DFT results

Calculations on [La(C₅H₇O₂)(H₂O)₇]²⁺ in aqueous solution (tricapped trigonal prismatic, singlet, ligand bound by 2 carbonyl O; ligand, in any protonation state: acetylacetonate) with B3LYP-D4/C-PCM with no outer waters yield a shortest bond length from La to the ligand's carbonyl O of 2.485 Å, a longest bond length from La to the ligand's carbonyl O of 2.524 Å, a shortest bond length from La to water of 2.662 Å and a longest bond length from La to water of 2.696 Å.
With r²SCAN + defect scattering theory, we obtain for a phosphorus-for-silicon substitution (P_Si) in trimolybdenum silicide (Pm3̄n) (remark: not checked against measurements) a residual resistivity in the dilute limit of 0.434 μΩ cm per at.%.
Calculations on the surface dissociation step NH₃* + * → NH₂* + H* on Al/Ni-terminated NiAl(110) with harmonic transition-state theory on optB88-vdW//rev-vdW-DF2 (remark: the same calculation in rev-vdW-DF2 missed its lab check on barriers) yield a log10 of the forward rate constant in s⁻¹ (200 °C) of 2.3, a log10 of the forward rate constant in s⁻¹ (300 °C) of 4.0, a log10 of the forward rate constant in s⁻¹ (400 °C) of 5.3, a log10 of the backward rate constant in s⁻¹ (300 °C, per site at unit coverages) of 4.9 and a log10 of the reaction probability per collision from the gas (300 °C) of -4.0.
Calculations on an O dangling bond (backed by one Si) near the interface of SiO2 on Si(001) under 1.5% biaxial tension (5.4 Å into the amorphous SiO2 from interface 1) with HISS (remark: one site in one model; the same calculation in HSE06 missed its lab check) yield a transition level above valence band of Si (0/-1) of 0.09 eV.
Calculations on O vacancy near the amorphous HfO₂/amorphous InGa₃Zn₂O₈ interface (0.7 Å into the amorphous InGa3Zn2O8 from interface 1) with HISS (remark: one site in one model; shallow levels aren't counted; a nearby site is lower; a lower state of another sort isn't counted; a lower structure may be missing) yield a stable charge with the Fermi level at the VBM of amorphous InGa3Zn2O8 of 2 e and a stable charge with the Fermi level at the CBM of amorphous InGa3Zn2O8 of 0.00 e.
With PBE0-D3(BJ), we obtain for the gas-phase reaction Cu(Me-amd) → CuH + CH3NC(CH3)NCH2 (Me-amd: N,N'-dimethylacetamidinate) a magnitude of the transition state's imaginary frequency of 746 cm-1, a C-H distance in the transition state (breaking bond) of 1.668 Å, a Cu-N distance in the transition state (breaking bond) of 2.60 Å and a Cu-H distance in the transition state (forming bond) of 1.515 Å.
With r²SCAN+rVV10, we obtain for a 5-layer stack of BN in Ab Ca Ab Ba Ab stacking (sites lettered from the bottom, anions in capitals) (remark: not checked against measurements) an interlayer binding energy (per interface) of 21.44 meV/Å², an electrostatic potential step (vacuum above minus below) of 4.6 mV and an out-of-plane 2D polarization (positive upward) of 0.041 pC/m.
Calculations on BiPdSe (P213) (r2SCAN structure) with r²SCAN + spin-orbit coupling yield a mean Fermi velocity of 4.11 ×10⁵ m/s.
Calculations on an O atom (bonded to 1 In and 3 Zn; 3.16 Å from the defect) at interstitial H (charge -1; as a hydroxyl; nearest metals Zn at 2.4 Å, Zn at 2.5 Å, Ga at 2.5 Å, Zn at 2.9 Å and Zn at 3.1 Å) in a-InGaZnO₄ (cooling rate 270 K/ps) with r²SCAN (remark: not checked against measurements; a learned potential made the glass; metals trap two of the electrons, and in HSE06 such forms are almost never as stable as charge +1; without the cell's charged background, about 0.2 eV higher per unit of positive charge; with the core hole its sign may differ) yield an initial-state O 1s binding-energy shift (relative to its element's mean in the defect-free film) of 0.15 eV and an initial-state O 1s binding-energy shift (relative to the same atom without the defect) of 0.07 eV.
With RPBE on r²SCAN+rVV10 geometries, we obtain for single Cu atom on free-standing ML 1H-WSe₂ with an in-plane Se divacancy, both vacancies in the top face at adjacent sites (remark: the same calculation in r2SCAN+rVV10 missed its lab check) a binding energy (at its deepest site, against the free atom, positive if bound) of 2.28 eV, an energy relative to the free atom (at the transition state for passing through) of 0.87 eV, an energy relative to an adatom on the pristine sheet (at its deepest site) of -1.83 eV and an energy relative to an adatom on the pristine sheet (at the transition state for passing through) of 1.32 eV.
Calculations on Mo(CO)6 adsorbed on a full inhibitor layer of 1-hexyne (bound by BuCCH → C6H9* + ½ H2; 5.9 per nm²) on clean molybdenum (110) surface (1.54 nm² cell) with r²SCAN+rVV10 yield a shortest distance from the molecule's O to an inhibitor's H of 2.66 Å, a height of the precursor's Mo above the undisturbed layer's top heavy atom of 3.6 Å and a net Bader charge of the adsorbed molecule of -0.02 e.
With binary-encounter-Bethe (BEB) theory on Hartree-Fock orbitals with an ωB97M-V threshold, we obtain for gaseous disilazane (remark: not checked against measurements) an electron energy at the peak of the ionization cross section of 66 eV.
Calculations on an O atom (bonded to 3 In and 1 Zn at 2.01 to 2.24 Å) in amorphous In-Zn oxide (In:Zn = 1:2) (defect-free, quenched sample 2) with HSE06 on r²SCAN geometries (remark: such values missed their lab check; a learned potential made the glass) yield a quadrupole coupling C_Q of ¹⁷O of 3.49 MHz.
With rev-vdW-DF2//r²SCAN+rVV10, we obtain for methoxo(methyl)bis(methylcyclopentadienyl)hafnium adsorbed on amorphous Al2O3 with 7.2 OH per nm² (2.22 nm² cell) (remark: not checked against measurements; includes a rearrangement of the surface; one patch of a glass that a learned potential made; the slab has a lower form) a molecular adsorption energy (negative if bound) of -1.17 eV.
With r²SCAN with HSE06 band edges, we obtain for a ruthenium-for-hafnium substitution (Ru_Hf) in monoclinic hafnium(IV) oxide (remark: not converged with the cell's size; less sure for a partly filled d or f shell; a charge may not be stable; the carriers may be the host's own; the host's gap may be too narrow) a transition level above valence band (+3/+2) of 0.19 eV and a transition level below conduction band (+3/+2) of 5.50 eV.
Calculations on a Zn atom (bonded to 4 O at 1.92 to 2.28 Å) in amorphous In-Ga-Zn oxide (In:Ga:Zn = 1:4:1) (defect-free, quenched sample 1) with LAK on r²SCAN geometries (remark: such values missed their lab check; a learned potential made the glass) yield a quadrupole coupling C_Q of ⁶⁷Zn of 34.2 MHz.
With RPBE//rev-vdW-DF2, we obtain for the reaction CHNH2* → CNH2* + H* on Si-terminated PtSi(011) (axes b < a < c) (remark: not checked against measurements; the surface itself rearranges) a reaction energy (each species adsorbed separately) of 0.39 eV.
With HSE06-D3(BJ)//r²SCAN+rVV10 with a CCSD(T) cluster correction, we obtain for the etch step (*Si)2(*SiH)CH + HCl(g) → (*Si)2CH2 + *SiHCl (HCl breaking the C-Si dimer bond; C in place of the reacting Si atom) on (2×1) Si(100) with one hydrogen atom chemisorbed on each atom of the surface dimers (1.18 nm² cell) (remark: r2SCAN+rVV10 missed its lab check on barriers) an activation barrier (from the adsorbed state) of 2.01 eV, a transition-state energy (relative to the separated reactants) of 1.75 eV, a reverse barrier of 3.56 eV and an overall barrier (largest rise from any state to a later one) of 2.01 eV.
With ωB97X-D3(BJ), we obtain for gaseous RhF2(NH2) (name: amidodifluororhodium) (remark: a ground state's spin is unsure) a zero-point energy of 0.790 eV, a lowest harmonic wavenumber of 120 cm-1 and a highest harmonic wavenumber of 3678 cm-1.
With transition-state theory on rev-vdW-DF2//r²SCAN+rVV10, we obtain for the reaction OH* + aniline → NHPh* + H2O (surface group's replacement) on α-cristobalite SiO2(101) with 4.9 single silanols per nm² (1.63 nm² cell) (remark: not checked against measurements) a log10 of the rate of crossing the barrier in s⁻¹ (from the gas at 1 Torr, per free site, 100 °C) of -15.0, a log10 of the rate of crossing the barrier in s⁻¹ (from the gas at 1 Torr, per free site, 200 °C) of -11.9, a log10 of the rate of crossing the barrier in s⁻¹ (from the gas at 1 Torr, per free site, 300 °C) of -9.9, a log10 of the rate of crossing the barrier in s⁻¹ (from the gas at 1 Torr, per free site, 400 °C) of -8.4, a log10 of the rate constant of crossing the barrier in s⁻¹ (from the adsorbed state, 100 °C) of -11.3 and a log10 of the rate constant of crossing the barrier in s⁻¹ (from the adsorbed state, 200 °C) of -6.3.
With transition-state theory on rev-vdW-DF2//r²SCAN+rVV10, we obtain for H2 adsorbed on a full inhibitor layer of acetic acid (bound by AcOH → C2H3O2* + ½ H2; 6.7 per nm²) on clean copper (111) surface (1.48 nm² cell, gas at 10 Pa) (remark: r2SCAN+rVV10 missed its lab check on layers' densities and losses) a log10 of the equilibrium fractional coverage by the intact molecule, ignoring reactions (250 °C) of -9.7.
With RPBE//rev-vdW-DF2, we obtain for an adlayer of TiCp on Si-terminated C54-TiSi2(111) (1.82 nm² cell) (remark: not checked against measurements) a mean formation energy per adsorbate (3.9 per nm², against Ti(s), CH4(g) and H2(g)) of 5.44 eV.
Calculations on HfCl4 adsorbed on a full inhibitor layer of butylphosphonic acid (bound by BuPO3H2 + OH* → PC4H10O3* + H2O; 4.7 per nm²), less one molecule per cell, on amorphous Ta2O5 with 4.7 OH per nm² (1.27 nm² cell) with r²SCAN+rVV10 (remark: one patch of a glass that a learned potential made; the reference layer relaxed to a lower form; the slab has a lower form) yield a shortest distance from the molecule's Cl to an inhibitor's H of 2.09 Å, a shortest distance from the molecule's Hf to an inhibitor's O of 2.04 Å, a height of the precursor's Hf above the undisturbed layer's top heavy atom of -1.7 Å and a net Bader charge of the adsorbed molecule of -0.08 e.
With r²SCAN+rVV10//rev-vdW-DF2, we obtain for HF* dissociation into F* and H* on CO-covered Ru(0001) (CO coverage 3.9 nm⁻²) (1.02 nm² cell) (remark: the same calculation in rev-vdW-DF2 missed its lab check on clean surfaces' barriers; any barrier to entering the layer is left out) an energy of the transition state relative to the gas-phase reactant of 0.00 eV.
Calculations on a free-standing (010) film of 6 cation layers cut from antipolar orthorhombic (Pbca) Hf0.5Zr0.5O2 (indexed on a 10.0 × 5.2 × 5.1 Å cell, Hf and Zr in alternate planes, at +3% biaxial strain, bare) with r²SCAN+rVV10 (remark: not checked against measurements; it may have no barrier to the lower form; only metastable) yield an effective coordination number in cation layer 1 (counted from the face with the higher vacuum level) of 4.9, an effective coordination number in cation layer 2 (counted from the face with the higher vacuum level) of 6.8, an effective coordination number in cation layer 3 (counted from the face with the higher vacuum level) of 6.9, an effective coordination number in cation layer 4 (counted from the face with the higher vacuum level) of 6.7, an effective coordination number in cation layer 5 (counted from the face with the higher vacuum level) of 6.5 and an effective coordination number in cation layer 6 (counted from the face with the higher vacuum level) of 5.0.
With HSE, we obtain for an O vacancy near the interface of orthorhombic Hf0.5Zr0.5O2(100) on amorphous SiO2 (4.4 Å into the amorphous SiO2 from interface 1, at a site bonded to 2 Si, Fermi level at the VBM of orthorhombic Hf0.5Zr0.5O2, against O2 molecules) (remark: one site in one model; not converged with the cell's size; not checked against measurements) a formation energy (charge +2) of -2.56 eV.
With HSE06-D3//r²SCAN+rVV10, we obtain for Ta(NMe2)5 adsorbed on hydroxylated anatase TiO2(001), with 4.7 terminal OH per nm² (coverage 0.78 per nm², intact) (remark: not checked against measurements; the gap nearly closes, so it's sensitive to the cell and method; the real surface's reconstruction is left out; at best metastable, as a reacted form is lower in r2SCAN+rVV10) an adsorption energy (negative if bound) of -1.10 eV.
Calculations on RuAl₆ (Cmcm) (r2SCAN structure, axes b < a < c) with r²SCAN yield a ballistic conductance per area (across the (001) plane) of 0.321 ×10¹⁵ S/m², a ballistic conductance per area (across the (100) plane) of 0.161 ×10¹⁵ S/m², a ballistic conductance per area (across the (010) plane) of 0.376 ×10¹⁵ S/m², a ballistic conductance per area (across the (110) plane) of 0.306 ×10¹⁵ S/m², a ballistic conductance per area (across the (101) plane) of 0.253 ×10¹⁵ S/m² and a ballistic conductance per area (across the (011) plane) of 0.370 ×10¹⁵ S/m².
Calculations on an O atom (neighbours Ga at 1.84 Å (which has 5 O), Ga at 1.84 Å (3 O), Zn at 2.00 Å (4 O); 2.93 Å from the defect) at an O vacancy (charge +1; the missing O was bonded to 2 Ga and 1 Zn; nearest metals Ga at 1.4 Å, Ga at 1.8 Å, Zn at 2.6 Å, Ga at 3.5 Å and Zn at 3.6 Å) in amorphous gallium zinc oxide with an atomic Ga:Zn ratio of 2:1 with HSE06 on r²SCAN geometries (remark: a learned potential made the glass; this form is never the stable one in HSE06) yield a net s spin on the atom (in its PAW sphere) of 0.007 electrons and a net p spin on the atom (in its PAW sphere) of 0.047 electrons.
With RPBE//rev-vdW-DF2, we obtain for the reaction Ti(N(CH3)2)Cp(NH)* → Ti(HN(CH3)2)CpN* on N/Ti-terminated TiN(100) (remark: further bonds break past the saddle) an activation barrier from the adsorbed reactant of 2.33 eV.
Calculations on the gas-phase DEA process e⁻ + Hf(SH) → Hf + SH⁻ with PBE0-D3(BJ)//ωB97X-D3(BJ) (remark: not checked against measurements; an atom's spin-orbit lowering may be too small; the neutral has a lower form) yield a thermochemical threshold energy at 0 K of 1.60 eV.
With LAK ΔSCF on r²SCAN geometries, we obtain for a Mo atom (bonded to 2 O at 2.18 to 2.24 Å and 8 Mo at 2.64 to 3.22 Å; in the electrode's outer plane) in a stack of monoclinic HfO2(010) between Mo(110) electrodes (remark: atoms' shifts narrowly missed their lab check; one small model of the interface) a core-level Mo 3d5/2 binding energy (from the Fermi level, calibrated to one measured line) of 228.29 eV and a core-level Mo 3d binding-energy shift (relative to the mean line inside the electrode) of 0.11 eV.